{"compound": "BeAlTiO3(BO3)", "space_group": "R3, #146", "method": "r2SCAN+U", "total magnetic moment per atom [μB per atom]": 0.00}